formula & theory & barrier height for holes going from the first layer to the second layer [eV] & theoretical bandgap of the first layer [eV] & theoretical bandgap of the second layer [eV] \\
\hline
CdMgS (25% Cd)/In$_{0.3125}$Ga$_{0.6875}$P$_{0.875}$Sb$_{0.125}$ interface on a (110) Ge substrate & HSE06 + SOC & -2.151 & 3.708 & 1.626 \\